* low-density non-crystalline InGaZnO$_{4}$ (mass density 5.24 g/cm³), Zn atom (bonded to 4 O; 3.80 Å from the defect) at interstitial H (charge +1; as a hydroxyl; nearest metals In at 2.6 Å, In at 2.7 Å, Ga at 3.0 Å, Ga at 3.1 Å and Zn at 3.1 Å): LAK on r2SCAN geometries (remark: such values missed their lab check; a learned potential made the glass) quadrupole coupling C_Q of ⁶⁷Zn 16.8 MHz
* TiN(111) with a mixed O/OH termination (O:OH = 2:1) filling all sites of the next N layer, N atom (in C2H7N, which has no bond to the surface; bonded to H and 2 C) of reacted Sn(NMe2)4 (split into C6H20N3Sn (with H2 from the slab, with no bond to the surface) and C2H7N (with H from the slab, with no bond to the surface)), coverage 1.08 per nm²: RPBE ΔSCF on r2SCAN+rVV10 geometries (remark: its lab check passed, but had no case like this; an idealized termination; other products may be lower; the hole is probably overscreened in this small cell) core-level N 1s binding energy (from the Fermi level, calibrated to one measured line) 399.74 eV, core-level N 1s binding-energy shift (relative to the substrate's own line) 2.52 eV
* SiO$_{2}$, primary Si recoil, α-quartz structure, bonded to 4 O, 180-atom cell at 0 K, kicked about 3° off the line of one of its bonds, towards that neighbour, 3° from pointing at a bonded neighbour, 109° from the c axis, on a line that passes 0.1 Å from the O atom 1.6 Å ahead: r2SCAN molecular dynamics greatest kinetic energy of any other atom (after a recoil of 11.9 eV) 5.7 eV, greatest kinetic energy of any other atom (after a recoil of 14.3 eV) 7.1 eV, greatest kinetic energy of any other atom (after a recoil of 17.2 eV) 8.9 eV, greatest kinetic energy of any other atom (after a recoil of 20.6 eV) 11.0 eV, greatest kinetic energy of any other atom (after a recoil of 24.8 eV) 13.7 eV, greatest kinetic energy of any other atom (after a recoil of 27.1 eV) 15.2 eV
* diamond cubic Si (Fd-3m), Sb on Si's site next to interstitial C, charge +1, Cs symmetry, local vibrational mode: the 2nd highest of 3, mainly a stretch of Si-C: r2SCAN isotope shift of the harmonic wavenumber (¹³C in place of ¹²C at the defect's C) -28.1 cm-1, isotope shift of the harmonic wavenumber (³⁰Si in place of ²⁸Si at a Si 1.73 Å from the defect's C) -6.7 cm-1
* the gas-phase ligand exchange MoOCl4 + Zn(C2H5)2 → MoO(C2H5)Cl3 + Zn(C2H5)Cl: transition-state theory with Eckart tunneling on PBE0-D3(BJ)//ωB97X-D3(BJ) (ωB97X-V for some structures) (remark: not checked against measurements; overstated, as the saddle lies below the reactants) log10 of the rate constant in cm³ molecule⁻¹ s⁻¹ (100 °C, high-pressure limit) -12.5, log10 of the rate constant in cm³ molecule⁻¹ s⁻¹ (200 °C, high-pressure limit) -13.1, log10 of the rate constant in cm³ molecule⁻¹ s⁻¹ (300 °C, high-pressure limit) -13.5, log10 of the rate constant in cm³ molecule⁻¹ s⁻¹ (400 °C, high-pressure limit) -13.7
* bare monoclinic-phase HfO$_{2}$ (-111) substrate, C atom (bonded to 3 H and In; C-In 2.18 Å) of intact adsorbed InMe3, coverage 0.76 per nm²: r2SCAN ΔSCF on r2SCAN+rVV10 geometries (remark: not checked against measurements) core-level C 1s binding-energy shift (relative to C bonded to 3 H and In in gaseous InMe3) -0.61 eV, initial-state part of the C 1s shift (relative to C bonded to 3 H and In in gaseous InMe3) 0.60 eV, final-state (screening) part of the C 1s shift (relative to C bonded to 3 H and In in gaseous InMe3) -1.21 eV
* CH$_{3}$CH$_{2}$CH$_{2}$(ads) → CH$_{3}$CH$_{2}$CH(ads) + H(ads) on the Mo(321) surface: harmonic transition-state theory on rev-vdW-DF2 (remark: this method missed its lab check on barriers) log10 of the forward rate constant in s⁻¹ (200 °C) 7.1, log10 of the forward rate constant in s⁻¹ (300 °C) 8.0, log10 of the forward rate constant in s⁻¹ (400 °C) 8.7, log10 of the backward rate constant in s⁻¹ (300 °C, per site at unit coverages) 6.0
* interstitial carbon at the asymmetric 35.4° Σ27 grain boundary (1 -4 1)/(-11 -4 5) in face-centred cubic copper, site ranked 59 of 65 from the most stable by a learned potential, 1.23 solute atoms per nm²: RPBE (remark: not checked against measurements) segregation energy from its most stable site in bulk Cu (negative if bound) -0.11 eV